Calculated properties

When SrNiSn3 (I4mm) (r2SCAN structure) is calculated with HSE06 + Boltzmann transport with a constant mean free path (remark: the same calculation in r2SCAN missed its lab check), the apparent carrier density from the size of the mean Hall coefficient at 295 K is 9.09 ×10²² cm⁻³ and the Hall mobility at 295 K per nm of mean free path is 0.350 cm²/(V s).

When Ba4Bi3 (I-43d) (r2SCAN structure) is calculated with r²SCAN + spin-orbit coupling + Boltzmann transport with a constant mean free path (remark: the same calculation in r2SCAN missed its lab check; without dispersion, so weakly bound layers or chains may lie too far apart), the apparent carrier density from the size of the mean Hall coefficient at 295 K is 0.235 ×10²² cm⁻³ and the Hall mobility at 295 K per nm of mean free path is 3.35 cm²/(V s).

When CaBe2Ge2 (P4/nmm) (r2SCAN structure) is calculated with PBEsol + Boltzmann transport with a constant mean free path (remark: the same calculation in r2SCAN missed its lab check; so anisotropic that a polycrystal's value can lie far from the mean), the apparent carrier density from the size of the mean Hall coefficient at 295 K is 1.41 ×10²² cm⁻³ and the Hall mobility at 295 K per nm of mean free path is 2.14 cm²/(V s).

When B2 LuPd (r2SCAN structure) is calculated with PBEsol + Boltzmann transport with a constant mean free path (remark: the same calculation in r2SCAN missed its lab check), the apparent carrier density from the size of the mean Hall coefficient at 295 K is 7.89 ×10²² cm⁻³ and the Hall mobility at 295 K per nm of mean free path is 0.939 cm²/(V s).

We ran HSE06 + Boltzmann transport with a constant mean free path on SrCu (P63/mmc) (r2SCAN structure) (remark: the same calculation in r2SCAN missed its lab check; without dispersion, so weakly bound layers or chains may lie too far apart) and found that its apparent carrier density from the size of the mean Hall coefficient at 295 K is 3.47 ×10²² cm⁻³ and its Hall mobility at 295 K per nm of mean free path is 0.910 cm²/(V s).

We ran r²SCAN + Boltzmann transport with a constant mean free path on Ca3Ni4Ga4 (I-43m) (r2SCAN structure) (remark: this method missed its lab check; the bands' parts of the mean Hall coefficient nearly cancel, so unequal scattering could change even its sign) and found that its apparent carrier density from the size of the mean Hall coefficient at 295 K is 1.71 ×10²² cm⁻³ and its Hall mobility at 295 K per nm of mean free path is 1.58 cm²/(V s).

When ZrCu2Zn (Fm-3m) (r2SCAN structure) is calculated with PBEsol + Boltzmann transport with a constant mean free path (remark: the same calculation in r2SCAN missed its lab check), the apparent carrier density from the size of the mean Hall coefficient at 295 K is 1.84 ×10²² cm⁻³ and the Hall mobility at 295 K per nm of mean free path is 2.24 cm²/(V s).

We ran PBEsol + Boltzmann transport with a constant mean free path on Ru2NbAl (Fm-3m) (r2SCAN structure) (remark: the same calculation in r2SCAN missed its lab check; it has a gap, or nearly one, in some functional, so may be no metal) and found that its apparent carrier density from the size of the mean Hall coefficient at 295 K is 0.393 ×10²² cm⁻³ and its Hall mobility at 295 K per nm of mean free path is 1.72 cm²/(V s).

We ran r²SCAN + Boltzmann transport with a constant mean free path on r-TiAl2 (r2SCAN structure) (remark: this method missed its lab check; the bands' parts of the mean Hall coefficient nearly cancel, so unequal scattering could change even its sign; so anisotropic that a polycrystal's value can lie far from the mean) and found that its apparent carrier density from the size of the mean Hall coefficient at 295 K is 4.08 ×10²² cm⁻³ and its Hall mobility at 295 K per nm of mean free path is 0.737 cm²/(V s).

We ran r²SCAN + spin-orbit coupling + Boltzmann transport with a constant mean free path on YPt2Si2 (I4/mmm) (r2SCAN structure) (remark: the same calculation in r2SCAN missed its lab check) and found that its apparent carrier density from the size of the mean Hall coefficient at 295 K is 4.64 ×10²² cm⁻³ and its Hall mobility at 295 K per nm of mean free path is 1.11 cm²/(V s).

We ran LAK + Boltzmann transport with a constant mean free path on IrSn4 (Ccce) (r2SCAN structure, axes c < a < b) (remark: the same calculation in r2SCAN missed its lab check) and found that its apparent carrier density from the size of the mean Hall coefficient at 295 K is 1.01 ×10²² cm⁻³ and its Hall mobility at 295 K per nm of mean free path is 2.99 cm²/(V s).

When TaRh2 (Pnma) (r2SCAN structure, axes b < a < c) is calculated with PBEsol + Boltzmann transport with a constant mean free path (remark: the same calculation in r2SCAN missed its lab check), the apparent carrier density from the size of the mean Hall coefficient at 295 K is 0.896 ×10²² cm⁻³ and the Hall mobility at 295 K per nm of mean free path is 3.00 cm²/(V s).

When γ-titanium monohydride (P4_2/mmc) (r2SCAN structure) is calculated with r²SCAN + Boltzmann transport with a constant mean free path (remark: this method missed its lab check; the lattice has imaginary phonons at 295 K in one or more functionals; the bands' parts of the mean Hall coefficient nearly cancel, so unequal scattering could change even its sign; so anisotropic that a polycrystal's value can lie far from the mean), the apparent carrier density from the size of the mean Hall coefficient at 295 K is 37.1 ×10²² cm⁻³ and the Hall mobility at 295 K per nm of mean free path is 0.111 cm²/(V s).

When ZrCo3B2 (R-3m) (r2SCAN structure) is calculated with LAK + Boltzmann transport with a constant mean free path (remark: the same calculation in r2SCAN missed its lab check; so anisotropic that a polycrystal's value can lie far from the mean), the apparent carrier density from the size of the mean Hall coefficient at 295 K is 4.41 ×10²² cm⁻³ and the Hall mobility at 295 K per nm of mean free path is 0.815 cm²/(V s).

When Zr5CuSn3 (P6_3/mcm) (r2SCAN structure) is calculated with r²SCAN + Boltzmann transport with a constant mean free path (remark: this method missed its lab check; may not be converged; the bands' parts of the mean Hall coefficient nearly cancel, so unequal scattering could change even its sign; so anisotropic that a polycrystal's value can lie far from the mean), the apparent carrier density from the size of the mean Hall coefficient at 295 K is 4.39 ×10²² cm⁻³ and the Hall mobility at 295 K per nm of mean free path is 0.696 cm²/(V s).

When CaRu2P2 (I4/mmm) (r2SCAN structure) is calculated with r²SCAN + Boltzmann transport with a constant mean free path (remark: this method missed its lab check; the bands' parts of the mean Hall coefficient nearly cancel, so unequal scattering could change even its sign), the apparent carrier density from the size of the mean Hall coefficient at 295 K is 17.4 ×10²² cm⁻³ and the Hall mobility at 295 K per nm of mean free path is 0.193 cm²/(V s).